Simulation summary

gas-phase OH elimination from TaF3(OH)⁻ yielding TaF3⁻; ωB97M-V//ωB97X-D3(BJ) (remark: not checked against measurements); dissociation energy D_0 5.52 eV
Sc-doped Pbcn HfO2 (6.25 cat.% Sc) with compensating O vacancies on 1.56% of O sites, clamped to the polar phase's (001) plane at -3% biaxial strain, in its own lowest orientation, one quasi-random Hf30Sc2O63 cell; r²SCAN+rVV10; effective coordination number of Sc 5.4; mean interatomic distance from Sc to its bonded neighbors 2.065 Å; effective coordination number of Hf 5.7; mean interatomic distance from Hf to its bonded neighbors 2.064 Å; effective coordination number of O 2.9; mean interatomic distance from O to its bonded neighbors 2.065 Å
gas-phase ligand exchange Ru(Me-amd)2(CO)2 + AlH3 → RuH(Me-amd)(CO)2 + AlH2(Me-amd), Me-amd: N,N'-dimethylacetamidinate; ωB97M-V//ωB97X-D3(BJ); κ_Eckart (highest TS, 100 °C) 1; κ_Eckart (highest TS, 200 °C) 1; κ_Eckart (highest TS, 300 °C) 1; κ_Eckart (highest TS, 400 °C) 1
ZnO (wurtzite), Mg content 66.7% of cation sites, (0001) film at +1% biaxial strain, one quasi-random Mg32Zn16O48 cell; DFT-PBEsol (remark: the same calculation in r2SCAN+rVV10 missed its lab check); high-frequency relative permittivity ε_∞ perpendicular to c 3.49; high-frequency relative permittivity ε_∞ along c 3.58
C (space group Fd-3m), slip by 1/2[110] on (001), between atomic planes 0.89 Å apart; HSE06 on r²SCAN geometries (remark: not checked against measurements; the cell has little or no gap); unstable stacking energy, atoms relaxed only perpendicular to the fault plane 17193 mJ/m²
amorphous Si3N4, surface groups: 4.3 NH2/nm² + 4.3 NH/nm², reaction N-H* + Hf(OtBu)4 → N-Hf(OtBu)3* + tBuOH (Hf(OtBu)4 = tetrakis(tert-butoxo)hafnium), 2.33 nm² cell, gas at 10 Pa; transition-state theory on optB88-vdW//r²SCAN+rVV10 (remark: r2SCAN+rVV10 missed its lab check on sticking probabilities; its edge-sharing tetrahedra may be unusually reactive; one patch of a glass that a learned potential made; the slab has a lower form); Arrhenius activation energy at 250 °C, relative to the adsorbed state 0.42 eV; common logarithm of the forward reaction rate coefficient (per second, from the adsorbed state) at 250 °C 9.2; base-10 logarithm of the reverse rate coefficient in s⁻¹ at 250 °C 9.7; log10 of the reaction probability per impingement at T = 250 °C -0.3
electron-impact ion-pair formation from gas-phase Al(NH2) giving Al⁺ + NH2⁻; B2GP-PLYP-D3(BJ)//ωB97X-D3(BJ) (remark: not checked against measurements); thermochemical threshold at 0 K 9.56 eV
OSG (SiCOH) with a Si-CH2-Si to Si-O-Si ratio of 1:3 (Si32C16O48H32 cell), reaction Si-O + HF → Si-F + H-O of one molecule with one Si-O bond, at one 1.62 Å bond picked as typical, with the attacked Si bonded to 4 O, and the leaving O to 2 Si at an angle of 144° to the bond, in the product; r²SCAN+rVV10 (remark: the glass is a bond-switching model); separation between the Si under attack and the departing O 2.13 Å; distance between the attacked Si and the F of the molecule 1.62 Å; F–H distance (F from the molecule, H the transferred atom) 3.14 Å; r(leaving O···transferred H) 0.98 Å
fcc Al(111) with 0.5 ML of Al adatoms on random lattice sites, mean of 2 samples, 111 Å² surface cell; r²SCAN + Boltzmann transport (remark: this method missed its lab check); 1 - p (0 for a specular surface) 0.928; slope of film resistivity versus inverse thickness per surface, thick-film limit 8.79 μΩ cm nm
alpha-quartz SiO2 (space group P3221), interstitial F next to interstitial H, charge 0, atom: O with 1 H at 0.97 Å and 1 Si at 1.65 Å, 1.0 Å from the defect; PBEsol ΔSCF on r²SCAN geometries (remark: such values missed their lab check); E_B(O 1s) − E_B(O 1s, perfect crystal) 0.52 eV
gaseous SiMe2(OEt)2, name: diethoxydimethylsilane; ωB97X-D3(BJ); silicon–carbon distance (centre to ligand) 1.858 Å; silicon–oxygen distance (centre to ligand) 1.649 Å; C-Si-C bond angle 114 degrees; minimum C-Si-O angle 105 degrees; max. bond angle C-Si-O 112 degrees; O-Si-O bond angle 111 degrees
the gas-phase abstraction VCl4 + SiH3 → VCl3 + SiH3Cl; r²SCAN-D4//ωB97X-D3(BJ) (remark: the same calculation in ωB97M-V missed its lab check on transition metals' reaction enthalpies); Δ_rH(298 K) -112.5 kJ mol⁻¹
Si(001) surface with a 2×1 surface unit cell and Cl termination, reaction SiH4(g) + Cl* → H* + SiH3Cl(g) (exchange with a surface group; the two bonds swap partners) at a surface Si atom, 2.36 nm² cell; ωB97M-V//r²SCAN+rVV10 (remark: not checked against measurements); activation energy with respect to the adsorbed reactant 1.65 eV; apparent barrier referenced to separated reactants 1.50 eV; E_a,rev (from adsorbed products) 1.58 eV
the gas-phase dissociation Se(OH)(OiPr) → Se(OH) + OiPr; PBE0-D3(BJ)//ωB97X-D3(BJ) (remark: not checked against measurements); bond strength (BDE, 0 K) 2.39 eV
pseudomorphic Rh/Ta(100); RPBE (remark: the same calculation in r2SCAN+rVV10 missed its lab check on wetting); wetting energy per atom for monolayer 1 (relative to unstrained bulk metal, negative if wetting is favorable) -1.56 eV; layer 2 addition energy per atom, relative to the equilibrium bulk metal 0.60 eV; layer 3 addition energy per atom, relative to the equilibrium bulk metal 0.15 eV; surface energy change Δγ at 1 ML, with the film metal referenced to its bulk -2.24 J/m²; E_b per atom at 1 ML vs. free atoms (positive = bound) 6.54 eV; energy per atom for the first ML to go subsurface, under the outermost substrate layer 1.10 eV
Cl substituting for one Al atom at a depth of 2.3 Å in Al-terminated θ-CuAl2(001), Cl relaxes off the site; RPBE on rescaled rev-vdW-DF2 geometries (remark: the same calculation in rev-vdW-DF2 missed its lab check on pure metals; metastable, as a structure with a displaced host atom lies over 1 eV lower); substitutional formation energy E_f (μ_Cl from gaseous HCl minus 1/2 H2, μ_Al from bulk solid Al) 2.46 eV; segregation energy ΔE_seg referenced to a like site 4.7 Å beneath the surface (negative values favour this site) 0.25 eV